{"compound": "orthorhombic Pbca (antipolar) ZrO2 doped with Nb at a 12.5% cation-site fraction, charge balanced by cation vacancies at a 3.12% cation-site fraction", "system": "stress-free, Zr27Nb4O64 SQS supercell, one configuration", "method": "HSE06 on r2SCAN+rVV10 geometries", "remark": "not checked against measurements", "calculated bandgap (counting any defect levels) [eV]": 4.46}
{"compound": "a free-standing (110) film of 6 cation layers cut from tetragonal (P42/nmc) Hf0.5Zr0.5O2", "system": "indexed on a 3.6 × 3.6 × 5.2 Å cell, Hf and Zr in alternate planes, with 3 H2O taken up on each face per 26 Å² cell", "method": "r2SCAN+rVV10", "remark": "not checked against measurements; some molecules are loosely bound and turn easily; sensitive to the arrangement of H", "ECoN in cation layer 1 (numbered from the side with the higher vacuum level)": 7.7, "ECoN in cation layer 2 (numbered from the side with the higher vacuum level)": 6.3, "ECoN in cation layer 3 (numbered from the side with the higher vacuum level)": 6.8, "ECoN in cation layer 4 (numbered from the side with the higher vacuum level)": 6.8, "ECoN in cation layer 5 (numbered from the side with the higher vacuum level)": 6.3, "ECoN in cation layer 6 (numbered from the side with the higher vacuum level)": 7.7}
{"compound": "F/α-cristobalite SiO2(101) at a coverage of 4.9 nm⁻²", "system": "etch step (*O)SiF3 + H2O(g) → *OH + SiF3(OH)(g) (H2O breaking the last Si-O back bond; once the site has reacted with 2 HF), computational cell spanning 1.63 nm² in the surface plane", "method": "transition-state theory on r2SCAN+rVV10", "remark": "this method missed its lab check on barriers", "base-10 logarithm of the reaction rate in s⁻¹ per unoccupied site, starting from the gaseous reactant at 1 Torr and 25 °C": -10.2, "base-10 logarithm of the reaction rate in s⁻¹ per unoccupied site, starting from the gaseous reactant at 1 Torr and 250 °C": -5.1, "base-10 logarithm of the reaction rate in s⁻¹ per unoccupied site, starting from the gaseous reactant at 1 Torr and 600 °C": -2.2, "log10 of the elementary-step rate constant in s⁻¹ from the adsorbed state at T = 25 °C": -9.1, "log10 of the elementary-step rate constant in s⁻¹ from the adsorbed state at T = 250 °C": 0.0, "log10 of the elementary-step rate constant in s⁻¹ from the adsorbed state at T = 600 °C": 4.8}
{"compound": "amorphous In-Zn oxide (In:Zn = 1:5)", "system": "O atom (bonded to 3 In and 1 Zn; 3.51 Å from the defect) at an O vacancy holding one H (charge -1; as H on metal; the missing O was bonded to 1 In and 3 Zn; nearest metals Zn at 1.8 Å, Zn at 2.2 Å, In at 2.3 Å, Zn at 2.5 Å and Zn at 3.1 Å)", "method": "HSE06 on r2SCAN geometries", "remark": "such values missed their lab check; a learned potential made the glass; it may ionize in a larger cell; metals trap two of the electrons, and in HSE06 such forms are almost never as stable as charge +1", "C_Q(¹⁷O) [MHz]": 2.66}
{"compound": "wurtzite zinc(II) oxide", "system": "Sc_{Zn} defect, μi = μi(pure element) for every species", "method": "r2SCAN with HSE06 band edges", "remark": "not checked against measurements", "defect formation enthalpy with the Fermi energy at midgap [eV]": -5.35, "preferred defect charge q with the electron chemical potential at mid-gap [e]": 1}
{"compound": "HCl adsorbed on GaN(0001), with OH on three in four of the top Ga atoms and H2O on the rest", "system": "coverage 0.95 per nm², intact", "method": "RPA+rSE@PBEsol//r2SCAN+rVV10", "remark": "not checked against measurements; the slab has an unscreened polarization field; the surface is metastable, as it has a lower form; at best metastable, as a reacted form is lower in r2SCAN+rVV10", "E_slab+ads − E_slab − E_ads,free [eV]": -0.32}
{"compound": "diamond cubic silicon", "space_group": "Fd-3m, no. 227", "system": "v_{Si}-F_{i} associate, charge q = -1, electron spin 1, symmetry ≈ C_3v", "method": "PBEsol on HSE06 geometries", "remark": "such values missed their lab check; not corrected for spin contamination", "electron spin dipole-dipole part of the fine-structure parameter D [MHz]": 456, "magnitude of the transverse zero-field splitting from dipolar spin-spin coupling alone [MHz]": 0.00}
{"compound": "gas-phase dissociation i-Si4H10 → Si(SiH3)3 + H", "method": "ωB97M-V//ωB97X-D3(BJ)", "remark": "not checked against measurements", "0 K bond dissociation energy [eV]": 3.60}
{"compound": "a-InGaZnO4 (cooling rate 270 K/ps)", "system": "O atom (bonded to 1 Ga and 2 Zn; to 1 Ga and 3 Zn without the defect; 1.86 Å from the defect) at interstitial H (charge +1; as a hydroxyl; nearest metals Zn at 2.2 Å, Ga at 2.4 Å, Zn at 2.6 Å, Zn at 2.7 Å and In at 2.7 Å)", "method": "r²SCAN", "remark": "such values missed their lab check; a learned potential made the glass", "C_Q(¹⁷O) [MHz]": -5.12, "quadrupolar asymmetry": 0.82}
{"compound": "gas-phase dissociative ionization e⁻ + Hf(NMe2)3(OMe) → Hf(NMe2)2(OMe) + NMe2⁺ + 2 e⁻", "method": "B2GP-PLYP-D3(BJ)//ωB97X-D3(BJ)", "remark": "not checked against measurements; a ground state's spin is unsure; the ion is taken intact, though it has a lower isomer", "thermodynamic threshold (T = 0 K) [eV]": 12.96}
{"compound": "CaNi2Ge2 (calcium nickel germanide)", "space_group": "I4/mmm, no. 139", "method": "LAK", "remark": "not checked against measurements", "ballistic conductance per unit area across the (001) plane [×10¹⁵ S/m²]": 0.632, "ballistic conductance per unit area across the (100) plane [×10¹⁵ S/m²]": 0.800, "ballistic conductance per unit area across the (110) plane [×10¹⁵ S/m²]": 0.773, "ballistic conductance per unit area across the (101) plane [×10¹⁵ S/m²]": 0.802, "ballistic conductance per unit area across the (111) plane [×10¹⁵ S/m²]": 0.784, "⟨G/A⟩ in the ballistic limit, averaged over all plane normals [×10¹⁵ S/m²]": 0.767}
{"compound": "scission of surface-bound Ru(CO)4 into surface-bound Ru(CO)3 and CO on Ru(0001)", "method": "optB88-vdW//rev-vdW-DF2", "remark": "the same calculation in rev-vdW-DF2 missed its lab check; it probably has a faster way to split; an earlier saddle may be higher", "ETS − EIS, with the adsorbed reactant as initial state [eV]": 0.10, "saddle-point energy with respect to the gaseous reactant [eV]": -3.81}
{"compound": "gas-phase dissociative electron attachment e⁻ + SiMe3(SMe) → SiMe3 + SMe⁻", "method": "ωB97M-V//ωB97X-D3(BJ)", "remark": "not checked against measurements", "thermodynamic threshold (T = 0 K) [eV]": 2.12}
{"compound": "amorphous phase of In-Ga-Zn-O with 4:2:3 cation stoichiometry", "system": "O atom (bonded to 1 In and 2 Ga; 2.75 Å from the defect) at interstitial H (charge -1; as a hydroxyl; nearest metals Ga at 2.2 Å, Zn at 2.2 Å, Ga at 2.5 Å, Zn at 2.6 Å and In at 3.1 Å)", "method": "HSE06 on r2SCAN geometries", "remark": "such values missed their lab check; a learned potential made the glass; metals trap two of the electrons, and in HSE06 such forms are almost never as stable as charge +1; includes a lasting rearrangement of the glass", "C_Q(¹⁷O) [MHz]": 4.60}
{"compound": "gas-phase dissociation BH3(py)⁻ → BH2(py)⁻ + H", "system": "py: pyridine", "method": "ωB97M-V//ωB97X-D3(BJ)", "remark": "not checked against measurements", "ΔE_diss(0 K) [eV]": 3.09}
{"compound": "hydroxyl-covered (0001) face of alpha-Al2O3 bearing 15.3 bridged OH groups per square nanometre", "system": "Zr atom (in C6H18N3Zr; bonded to 3 N, and to 3 O of the surface) of the adsorbed product of the step O-H* + Zr(NMe2)4 → O-Zr(NMe2)3* + HNMe2, adsorbed at an areal density of 0.73/nm²", "method": "r2SCAN on r2SCAN+rVV10 geometries", "remark": "the product may have lower forms", "ground-state Bader charge of Zr [e]": 2.50, "q_Bader(Zr) with the core hole (hole charge included) [e]": 2.45, "ΔN_Bader of the adsorbate (core-hole state minus ground state, overestimates charge transfer)": 0.29}
{"compound": "N_O defect in a-In-Ga-Zn-O with a cation ratio of In:Ga:Zn = 1:2:1", "system": "O site with Zn–O = 1.99 Å, In–O = 2.16, 2.23 Å and Ga–O = 2.18 Å before defect formation", "method": "HSE", "remark": "a learned potential made the glass; not checked against measurements, and a related check on crystals missed; one site in one model", "(+1/-1) charge transition level above the VBM [eV]": 1.42}
{"compound": "Ti–Ta pair (neutral atoms, isolated)", "system": "lowest electronic state found, classical scattering, repulsive part of the potential, vs. center-of-mass energy", "method": "scalar-relativistic ωB97M-V", "remark": "not checked against measurements", "σMT(E = 100 eV) [Å²]": 3.98, "σMT(E = 300 eV) [Å²]": 2.58, "σMT(E = 1000 eV) [Å²]": 1.47, "σMT(E = 3000 eV) [Å²]": 0.786}
{"compound": "gas-phase dissociative electron attachment e⁻ + WPhCl5 → WCl5 + Ph⁻", "method": "B2GP-PLYP-D3(BJ)//ωB97X-D3(BJ)", "remark": "not checked against measurements", "thermodynamic threshold (T = 0 K) [eV]": 0.76}
{"compound": "isolated slab with 5 metal-atom layers built from bulk ferroelectric Pca21 HfO2 in the (111) orientation", "system": "c as polar axis, N and F replacing O on the (+) and (−) surfaces respectively, 1 each per 45 Å² cell", "method": "r2SCAN+rVV10", "remark": "not checked against measurements", "polar displacement at the film center normalized to the bulk value (along the bulk polar direction) [%]": 101, "mid-film cation–anion polar displacement (in-plane magnitude) [Å]": 0.227, "polar displacement of cations relative to anions at the film center, toward the positive surface [Å]": 0.182}
{"compound": "gaseous GaH2Cl⁻", "system": "doublet, anion of: chlorodihydridogallium", "method": "ωB97X-D3(BJ)", "ZPE [eV]": 0.347}
{"compound": "reaction [Ti(OH)4(H2O)2] + C5H8O2 ⇌ [Ti(C5H7O2)(OH)3(H2O)] + 2 H2O in aqueous solution", "system": "ligand, in any protonation state: acetylacetonate", "method": "ωB97M-V/C-PCM//B3LYP-D4 with no outer waters", "remark": "not checked against measurements, and ωB97M-V/SMD's mean absolute error on binding constants is 8.1 log units", "log Keq at 25 °C": 8.7}
{"compound": "A-type lanthana", "system": "Gd_{La} defect", "method": "r2SCAN with HSE06 band edges", "remark": "a further charge may be stable", "minimum stable charge q_min [e]": -1}
{"compound": "tetragonal-phase Hf0.5Zr0.5O2 with space group P42/nmc", "system": "epitaxial constraint: polar phase (101), biaxial strain -3%, orientation of lowest energy for this phase, 1 SQS, Hf16Zr16O64", "method": "DFT-LDA", "remark": "not checked against measurements", "one third of the trace of the optical dielectric tensor": 5.41}